| Compound | Case | Functional | Remark | Result |
|---|---|---|---|---|
| elementary step CH3NC(CH3)NCH2* + O* → CH3NC(CH3)NCH* + OH* on Ru(10-15) | - | RPBE//rev-vdW-DF2 | not checked against measurements | reaction energy with each species adsorbed separately 0.74 eV |
| step in which adsorbed MoCl4 and adsorbed SiH3 react to give adsorbed MoCl3 and adsorbed SiH3Cl on Si-terminated Mo3Si(110) | - | rev-vdW-DF2 | this method puts whole depositions too far uphill | reaction energy with each species adsorbed separately -0.54 eV |
| amorphous SiO2 with 4.1 OH per nm² | reaction O-H* + Mo(NtBu)2(NMe2)2 → O-Mo(NtBu)2(NMe2)* + HNMe2 (Mo(NtBu)2(NMe2)2 = bis(tert-butylimido)bis(dimethylamido)molybdenum) at a full inhibitor layer of acetic acid (bound by AcOH + OH* → C2H3O2* + H2O; 3.4 per nm²), 1.45 nm² cell | ωB97M-V//r2SCAN+rVV10 | not checked against measurements; one patch of a glass that a learned potential made; the separated products may be too high; the slab has a lower form | ΔE_rxn (separated reactants → separated products) -0.39 eV |
| CH3OH_ads → CH3O_ads + H_ads on aluminum-terminated RuAl(100) | - | RPBE//rev-vdW-DF2 | not checked against measurements | reaction energy with each species adsorbed separately -0.91 eV |
| reaction SiCl2SiCl3* → SiCl3* + SiCl2* on Si-terminated tetragonal MoSi2(112) precovered with 7.3 N per nm² | 1.24 nm² cell | rev-vdW-DF2 | not checked against measurements; the surface itself rearranges; the layer rearranges into a lower form than its reference; the layer has a lower arrangement that the search missed; may include a further rebuilding of the surface | reaction energy with each species adsorbed separately -0.05 eV |
| clean W(110) surface | reaction LaCp3 → La(C5H5)2* + C5H5* (LaCp3 = tris(cyclopentadienyl)lanthanum), 1.13 nm² cell | optB88-vdW//r2SCAN+rVV10 | not checked against measurements | reaction energy to the adsorbed products, relative to the separated reactants -2.86 eV |
| the reaction SiHCl* → SiCl* + H* on Si-terminated tetragonal WSi2(112) | - | r2SCAN+rVV10//rev-vdW-DF2 | not checked against measurements | reaction energy with each species adsorbed separately -0.20 eV |
| bare a-InGaZnO4 slab | etch step *GaF2 + HF(g) → *GaF2-F + H (on 1 O) (HF splitting its H-F bond; once the site has reacted with 2 HF), 1.16 nm² cell | RPBE//r2SCAN+rVV10 | not checked against measurements; a surface atom is also pulled from its site; one patch of a glass that a learned potential made; other bonds change too; the product isn't quite the equation's | E(product) − E(separated reactants) -0.63 eV |